Simulation summary

When RuF5 adsorbed on CO-precovered Ru(0001) with 7.9 CO per nm² (slab area 1.02 × 10⁻¹⁴ cm² per cell) is calculated with rev-vdW-DF2, the shortest Ru(adsorbate)–Ru(surface) bond length is 2.53 Å, the minimum adsorbate–surface F–Ru distance is 2.11 Å and the d_max(Ru-F) within the adsorbate is 2.05 Å. We ran rev-vdW-DF2 on Ru(acac)3 adsorbed on Al-terminated RuAl(100) precovered with 22.3 Ru per nm² (1.61 nm² cell, acac: acetylacetonate) (remark: the search may have missed a lower arrangement of the layer) and found that its shortest Ru(adsorbate)–Ru(surface) bond length is 2.61 Å, its minimum adsorbate–surface C–Ru distance is 2.12 Å, its minimum adsorbate–surface O–Ru distance is 1.96 Å, its longest intra-adsorbate C-C bond length is 1.52 Å, its d_max(Ru-O) within the adsorbate is 2.13 Å and its d_max(C-O) within the adsorbate is 1.40 Å.